First-principles data

Calculations on La4B2N5 (space group C2/m) with r2SCAN+rVV10, from the Fermi surface yield a ⟨ħω_p⟩ of 2.00 eV.
Calculations on La2NH (space group R-3m) with r2SCAN, from the Fermi surface yield a ⟨ħω_p⟩ of 3.12 eV.
With r2SCAN, from the Fermi surface, we obtain for Zr2BS MAX phase a ⟨ħω_p⟩ of 4.08 eV.
With r2SCAN, from the Fermi surface, we obtain for CrScC2 (space group Pmmn) a ⟨ħω_p⟩ of 2.30 eV.
With r2SCAN, from the Fermi surface, we obtain for Hf2SiAs3 (space group P-4m2) a ⟨ħω_p⟩ of 3.87 eV.
Calculations on InPd5S (space group P4/mmm) with r2SCAN, from the Fermi surface yield a ⟨ħω_p⟩ of 3.26 eV.
Calculations on Ni3Sc4 (space group I4/mmm) with r2SCAN, from the Fermi surface yield a ⟨ħω_p⟩ of 4.90 eV.
Calculations on NiHf6Sb2 (space group P-62m) with r2SCAN, from the Fermi surface yield a ⟨ħω_p⟩ of 3.33 eV.
Calculations on Ni2CaSi2 (space group I4/mmm) with r2SCAN, from the Fermi surface yield a ⟨ħω_p⟩ of 5.46 eV.
With r2SCAN+rVV10, from the Fermi surface, we obtain for LaNiSnH2 (space group P63/mmc) a ⟨ħω_p⟩ of 3.83 eV.
Calculations on Y3ThIrBr5 (space group Cm) with r2SCAN+rVV10, from the Fermi surface yield a ⟨ħω_p⟩ of 1.37 eV.
Calculations on NbHfP (space group Pnma) with r2SCAN, from the Fermi surface yield a ⟨ħω_p⟩ of 3.40 eV.
Calculations on WNbO2Br4 (space group Cm) with r2SCAN+rVV10, from the Fermi surface yield a ⟨ħω_p⟩ of 2.47 eV.
Calculations on Pt16Pr4B3 (space group Pmm2) with r2SCAN+rVV10, from the Fermi surface yield a ⟨ħω_p⟩ of 3.11 eV.
With r2SCAN, from the Fermi surface, we obtain for Pa3Co4Ni2Ga5 (space group Immm) a ⟨ħω_p⟩ of 2.76 eV.
With r2SCAN, from the Fermi surface, we obtain for Li2SnSb (space group Fm-3m) a ⟨ħω_p⟩ of 9.31 eV.